Li2Mg2BiAs (space group P-4m2, #115) was studied in PBEsol+D3, where its formation energy referenced to the F-43m phases of LiMgAs and LiMgBi equals 28.48 meV/atom.